| Formula | Symmetry | Functional | Remark | Result | lab value |
|---|---|---|---|---|---|
| As2 Be1 K4 | R-3m | r²SCAN+rVV10 with independent particles and r²SCAN+rVV10's gap, where absorption reaches 1 per μm | by direct transitions alone, 0.83 eV above the indirect gap | threshold energy hν for an absorption coefficient of 1 per micron 2.13 eV | - |
| In1 Pt2 Se3 | R-3m | HSE06 | - | theoretical Eg^dir 0.50 eV | - |
| Au1 Br3 Rb1 | C2/m | r²SCAN+rVV10 with independent particles and HSE06's gap | on HSE06's gap | theoretical maximum solar cell efficiency for a film 30 nm thick 16.2 %; optical absorption coefficient α at 589 nm 34.35 per μm | - |
| Ca3 N1 Sn1 | Pm-3m | r²SCAN | - | theoretical E_gap 0.00 eV | - |
| Ga1 H4 Li1 | Cmcm | r²SCAN+rVV10 | - | formation enthalpy -0.15 eV per atom | - |
| La1 O6 Pb1 Sb1 | P312 | at 0 K, r²SCAN | - | largest clamped electro-optic coefficient 0.98 pm/V; maximum clamped n³r/ε (ε along the applied field) 0.56 pm/V; clamped Pockels figure of merit n³r maximised over direction 8.6 pm/V | - |
| Cu1 Ge1 H1 La1 | P-3m1 | r²SCAN | - | net magnetic moment μ 0.00 μB/atom | - |
| Cd4 Mg1 Na3 Pd2 | P4/mbm | r²SCAN | - | V/N 21.9 Å³ per atom | - |
| CsYMo2O8 | P2/c | HSE06, of the electrons alone, at long wavelengths | - | optical birefringence 0.045; n 1.788 | - |
| gamma-InSe | R3m | HSE06 | - | theoretical Eg^dir 1.15 eV | smallest direct gap = 1.35 eV (rhombohedral) |
| Hg3 Zn4 | R-3m | r²SCAN | - | net magnetic moment μ 0.00 μB/atom | - |
| O6 S1 Sb2 | C2/c | r²SCAN+D4 | - | density 4.56 g/cc; energy relative to the most stable decomposition products 19 meV/atom | O6 S1 Sb2 (phase not stated): density = 4.89 g/cm³ (298 K) |
| Ac1 In1 | Pm-3m | phonons alone in PBEsol, at 300 K | - | electron mean free path λ (300 K) 6.0 nm | - |
| Al2 B4 Mo1 Tc3 | Cmcm | LDA | - | absorption length at 30.4 nm (TDDFT) 16.3 nm; absorption length at 58.4 nm (TDDFT) 6.8 nm; reflectivity at 30.4 nm (TDDFT) 0.62 %; reflectivity at 58.4 nm (TDDFT) 36.3 % | - |
| Ge3Ir2Te3 | R-3 | r²SCAN+D4 | - | theoretical E_gap 0.52 eV | - |
| Pd2 Pt1 Tl3 | Cccm | r²SCAN | - | Drude plasma frequency calculated with r2SCAN 4.40 eV; line resistivity at 8 nm linewidth and 300 K (square cross-section, r2SCAN) 21.3 μΩ-cm; phonon-limited resistivity at 77 K from the Ziman formula (r2SCAN) 5.42 μΩ-cm; temperature coefficient of the phonon-limited resistivity at 300 K in r2SCAN 0.34 % per K; Drude momentum relaxation time at T = 300 K calculated with r²SCAN 10.3 fs; resistivity anisotropy ρ_max/ρ_min 4.92 | - |